DFT results

Formula	Space group	Functional	Remark	Result
SiP2O7	R-3	r2SCAN meta-GGA	-	bulk elastic modulus 94 GPa
Ni4Co3V9B18N18Cl32	P3m1	r2SCAN+rVV10	-	volume 16.6 Å³ per atom
BaSr5Zr6(BO3)12	C2	r2SCAN meta-GGA	-	calculated band gap 5.31 eV
PdIn2SiSe6	P-1	r2SCAN+rVV10	-	decomposition energy (negative if stable) 17 meV atom⁻¹
Ti5Cu8Ga3	P4/mmm	r2SCAN meta-GGA	the magnetic order is undecided	largest atom-resolved magnetic moment 0.68 Bohr magnetons; magnetization 0.00 T; magnitude of the spin polarisation of the Fermi-level density of states 0.00 %; lowest energy among non-FM spin configurations, referenced to FM -3 meV per magnetic atom
Ba2Zn4Mn2As2Te5	I-4m2	r2SCAN+rVV10	-	volume 27.6 Å³ per atom
MgCoCu	Imma	r2SCAN meta-GGA	-	net spin moment 0.00 μB per atom
Mn3Pb (110) surface	Cmcm	r2SCAN meta-GGA	-	surface energy per unit area 0.69 J m⁻²
NbSiSe3	R-3	r2SCAN+rVV10	-	volume 23.1 Å³ per atom
Ca2TiSe4	Immm	r2SCAN meta-GGA	-	ρ 4.42 g/cm^3; decomposition energy (negative if stable) 197 meV atom⁻¹; E_coh 4.40 eV/atom; total DOS at the Fermi energy 0.05 per eV per atom
NiCu2GeP4	P2_1	r2SCAN+rVV10	-	volume 15.6 Å³ per atom
WSe3	P2_1/m	r2SCAN+rVV10	-	volume 22.5 Å³ per atom
Cs2SiAs2	Ibam	HSE06 hybrid DFT	-	calculated smallest direct band-gap energy Eg,dir 2.11 eV
Mn2Co3Ga	R-3m	r2SCAN meta-GGA	-	largest atom-resolved magnetic moment 3.86 Bohr magnetons; magnetization 1.95 T; magnitude of the spin polarisation of the Fermi-level density of states 27 %; lowest energy among non-FM spin configurations, referenced to FM 16 meV per magnetic atom
LiFeAs	P4/nmm	r2SCAN meta-GGA	-	calculated band gap 0.00 eV
Cu2Se3	Pmn2_1	r2SCAN+rVV10	-	net spin moment 0.00 μB per atom